First-principles data

a free-standing (001) film of 6 cation layers cut from polar orthorhombic (Pca21) Hf0.5Zr0.5O2, polar axis c, Hf and Zr in alternate planes, at -3% biaxial strain, with 1 × (OH⁻ added on the positive face and H⁺ added on the negative face) per 25 Å² cell; r2SCAN+rVV10 (remark: not checked against measurements); interlayer spacing between cation layers 1 and 2 (numbered from the positively polarized surface) 2.509 Å; interlayer spacing between cation layers 2 and 3 (numbered from the positively polarized surface) 2.580 Å; interlayer spacing between cation layers 3 and 4 (numbered from the positively polarized surface) 2.580 Å; interlayer spacing between cation layers 4 and 5 (numbered from the positively polarized surface) 2.594 Å; interlayer spacing between cation layers 5 and 6 (numbered from the positively polarized surface) 2.571 Å
a free-standing (001) film of 8 cation layers cut from polar orthorhombic (Pca21) ZrO2, polar axis c, with 1 × (OH⁻ added on the positive face and H⁺ added on the negative face) per 27 Å² cell; r2SCAN+rVV10 (remark: not checked against measurements); interlayer spacing between cation layers 1 and 2 (numbered from the positively polarized surface) 2.445 Å; interlayer spacing between cation layers 2 and 3 (numbered from the positively polarized surface) 2.529 Å; interlayer spacing between cation layers 3 and 4 (numbered from the positively polarized surface) 2.532 Å; interlayer spacing between cation layers 4 and 5 (numbered from the positively polarized surface) 2.541 Å; interlayer spacing between cation layers 5 and 6 (numbered from the positively polarized surface) 2.539 Å; interlayer spacing between cation layers 6 and 7 (numbered from the positively polarized surface) 2.558 Å
substrate-free HfO2 film 6 cation layers thick, cut parallel to the (010) plane of the monoclinic P21/c crystal, 2 O_ads (peroxide)/26 Å² on each face; r2SCAN+rVV10 (remark: not checked against measurements); cation-plane spacing d(1–2), numbered from the outermost plane, mean of top and bottom 2.347 Å; cation-plane spacing d(2–3), numbered from the outermost plane, mean of top and bottom 2.634 Å; cation-plane spacing d(3–4), numbered from the outermost plane, mean of top and bottom 2.572 Å